PBEsol on HSE06 geometries run on wurtzite gallium(III) nitride (P6_3mc, hexagonal), nitrogen-site fluorine paired with a missing gallium atom (F_N–v_Ga), charge +2, spin 3/2, about Cs symmetry, nucleus: Ga with 4 N at 1.93 to 1.94 Å, 1.93 Å from the atom with the most spin, mean of 2 alike, the higher in isotropic coupling's size of 2 such (remark: a state with opposed spins is lower; the ground state is unsure) finished: quadrupole coupling eQVzz/h of ⁶⁹Ga = 6.73 MHz, net spin on the atom (in its Voronoi cell) = 0.000 electrons